First-principles data

[DFT (PBE)] γ-TeO2, [100] axis strained by +2.4%, remaining dimensions unchanged: average distance from each atom to its closest neighbor = 1.898 Å, minimum first-shell coordination distance d_min of Te = 1.882 Å, largest Te–ligand distance in the first coordination shell = 2.208 Å
[DFT (r2SCAN)] lanthanum lead tantalum oxide LaPb2TaO6 (C2/m), under biaxial strain of +2.4% in the (001) plane, other dimensions fixed: average distance from each atom to its closest neighbor = 2.150 Å, minimum first-shell coordination distance d_min of Ta = 1.979 Å, largest Ta–ligand distance in the first coordination shell = 2.044 Å
[DFT (PBE)] Ag6STeI2 (C2), [001] axis strained by -2.25%, remaining dimensions unchanged: average distance from each atom to its closest neighbor = 2.674 Å, minimum first-shell coordination distance d_min of Ag = 2.522 Å, largest Ag–ligand distance in the first coordination shell = 3.037 Å
[DFT (PBEsol)] Fe3Co2Pt intermetallic (P-3m1), under +1.12% shear between [11-20] and [0001]: average distance from each atom to its closest neighbor = 2.431 Å, minimum first-shell coordination distance d_min of Co = 2.394 Å, largest Co–ligand distance in the first coordination shell = 3.005 Å
[DFT (PBEsol)] Ge3TiO8 (P2/m), with the lattice vectors of Ge3SiO8: average distance from each atom to its closest neighbor = 1.860 Å, mean distance d_avg of the 6 nearest atoms from the Ti site = 1.906 Å
[DFT-LDA] Ga2SeS, freestanding sheet, strained +1% along both in-plane axes: average distance from each atom to its closest neighbor = 2.377 Å, out-of-plane distance between the outermost atoms = 4.610 Å, minimum first-shell coordination distance d_min of Ga = 2.343 Å, largest Ga–ligand distance in the first coordination shell = 2.419 Å
[DFT (PBE)] zinc cadmium mercury sulfide Zn2CdHgS4 (P-42m), with the lattice vectors of Zn2CdHgSe4: average distance from each atom to its closest neighbor = 2.546 Å, mean distance d_avg of the 4 nearest atoms from the S site = 2.592 Å
[DFT (PBE)] P, sheet, -0.8% biaxial strain in its plane: average distance from each atom to its closest neighbor = 2.213 Å, out-of-plane distance between the outermost atoms = 2.110 Å, minimum first-shell coordination distance d_min of P = 2.213 Å, largest P–ligand distance in the first coordination shell = 2.258 Å
[DFT (PBE)] safflorite (CoAs2) (Pnnm), [100] axis strained by +2%, remaining dimensions unchanged: average distance from each atom to its closest neighbor = 2.368 Å, minimum first-shell coordination distance d_min of Co = 2.368 Å, largest Co–ligand distance in the first coordination shell = 2.393 Å
[rVV10] Ge2Au2Te5 (P-3m1), with the lattice vectors of Ge2Sc2Te5: average distance from each atom to its closest neighbor = 3.022 Å, mean distance d_avg of the 6 nearest atoms from the Au site = 3.001 Å
[DFT (PBEsol)] aluminum indium nitride AlInN2 (Pm), with the lattice vectors of ScInN2: average distance from each atom to its closest neighbor = 2.045 Å, mean distance d_avg of the 6 nearest atoms from the Al site = 2.246 Å
[DFT (PBE)] Pd3Ag3Sn2 intermetallic (R-3m), with the lattice vectors of Pd3Cu3Sn2: average distance from each atom to its closest neighbor = 2.666 Å, mean radius of the first coordination shell around the silver site = 2.879 Å
[DFT-LDA] MnFePd (P3m1), on the lattice of MnFeCo: average distance from each atom to its closest neighbor = 2.279 Å, mean distance d_avg of the 12 nearest atoms from the Pd site = 2.445 Å
[DFT (PBE)] cesium bismuth oxide CsBiO2 (C2/c), with the lattice vectors of RbBiO2: average distance from each atom to its closest neighbor = 2.308 Å, mean distance d_avg of the 6 nearest atoms from the Cs site = 3.035 Å
[DFT (PBEsol)] TiAg intermetallic (P4/nmm), with the lattice vectors of TiCu: average distance from each atom to its closest neighbor = 2.601 Å, mean distance d_avg of the 9 nearest atoms from the Ag site = 2.655 Å
[DFT (r2SCAN)] TaNbC2 (P4/mmm), on the lattice of TaNbN2: average distance from each atom to its closest neighbor = 2.203 Å, mean distance d_avg of the 6 nearest atoms from the C site = 2.204 Å
[DFT (PBE)] GeBiInS4, freestanding sheet: average distance from each atom to its closest neighbor = 2.635 Å, out-of-plane distance between the outermost atoms = 9.977 Å, length of lattice vector a = 3.884 Å, mean radius of the first coordination shell around the sulfur site = 2.812 Å
[DFT (PBEsol)] RbZrBr3 (P63/mmc), +4.5% shear strain between [1-100] and [11-20]: average distance from each atom to its closest neighbor = 2.917 Å, minimum first-shell coordination distance d_min of Br = 2.754 Å, largest Br–ligand distance in the first coordination shell = 2.776 Å
[PBE+D3(BJ)] TiPt2Se6 (P-3m1), +2.4% uniaxial strain along [1-100], other dimensions held: average distance from each atom to its closest neighbor = 2.540 Å, minimum first-shell coordination distance d_min of Ti = 2.594 Å, largest Ti–ligand distance in the first coordination shell = 2.618 Å
[DFT (PBEsol)] Hf2GeSi3 (C2), on the lattice of Ti2GeSi3: average distance from each atom to its closest neighbor = 2.535 Å, mean distance d_avg of the 10 nearest atoms from the Hf site = 2.690 Å
[DFT (PBE)] gadolinium copper oxide Gd2CuO4 (I4/mmm), [001] axis strained by -1.5%, remaining dimensions unchanged: average distance from each atom to its closest neighbor = 2.142 Å, minimum first-shell coordination distance d_min of Cu = 1.956 Å, largest Cu–ligand distance in the first coordination shell = 1.956 Å
[DFT (PBE)] hafnium oxide HfO2, freestanding sheet: average distance from each atom to its closest neighbor = 2.104 Å, out-of-plane distance between the outermost atoms = 1.928 Å, length of lattice vector a = 3.239 Å, mean distance d_avg of the 6 nearest atoms from the Hf site = 2.104 Å
[DFT (PBEsol)] Mg2PtAg intermetallic (P4/mmm), under +5.4% shear between [100] and [001]: average distance from each atom to its closest neighbor = 2.711 Å, minimum first-shell coordination distance d_min of Mg = 2.677 Å, largest Mg–ligand distance in the first coordination shell = 3.272 Å
[DFT (PBEsol)] Sc2YAlN4 (P4/mmm), on the lattice of Sc2InAlN4: average distance from each atom to its closest neighbor = 2.094 Å, mean distance d_avg of the 6 nearest atoms from the Y site = 2.289 Å
[DFT (PBEsol)] VAuOSe (Pmm2), with the lattice vectors of AgVOSe: average distance from each atom to its closest neighbor = 2.135 Å, mean distance d_avg of the 4 nearest atoms from the Au site = 2.552 Å
[PBE+D3(BJ)] titanium rhenium selenide TiReSe4 (P-6m2), with the lattice vectors of WReSe4: average distance from each atom to its closest neighbor = 2.521 Å, mean distance d_avg of the 6 nearest atoms from the Ti site = 2.518 Å
[DFT (PBE)] barium zirconium titanium oxide Ba3ZrTi2O9 (Pmm2), under +3.38% shear between [010] and [100] (remark: doubtful: the cell may not be fully relaxed): average distance from each atom to its closest neighbor = 2.126 Å, minimum first-shell coordination distance d_min of Ti = 1.811 Å, largest Ti–ligand distance in the first coordination shell = 2.064 Å
[DFT (r2SCAN)] ruthenium platinum indium antimonide RuPtInSb (Cm), under biaxial strain of +2.4% in the (001) plane, other dimensions fixed: average distance from each atom to its closest neighbor = 2.707 Å, minimum first-shell coordination distance d_min of In = 2.715 Å, largest In–ligand distance in the first coordination shell = 2.811 Å
[DFT (PBEsol)] titanium tantalum aluminum carbide TiTaAlC (P-3m1), under biaxial strain of +3% in the (0001) plane, other dimensions fixed: average distance from each atom to its closest neighbor = 2.349 Å, minimum first-shell coordination distance d_min of Ta = 2.190 Å, largest Ta–ligand distance in the first coordination shell = 2.190 Å
[DFT (PBE)] Sb2GaP3 (P3m1), on the lattice of In2GaP3: average distance from each atom to its closest neighbor = 2.449 Å, mean distance d_avg of the 4 nearest atoms from the Sb site = 2.609 Å
[DFT (PBEsol)] tungsten molybdenum oxide W3MoO12 (P4/mmm), under biaxial strain of +1% in the (001) plane, other dimensions fixed: average distance from each atom to its closest neighbor = 1.910 Å, minimum first-shell coordination distance d_min of W = 1.901 Å, largest W–ligand distance in the first coordination shell = 1.925 Å
[DFT (r2SCAN)] LaScTa2O8 (P2), on the lattice of YScTa2O8: average distance from each atom to its closest neighbor = 1.958 Å, mean distance d_avg of the 6 nearest atoms from the La site = 2.354 Å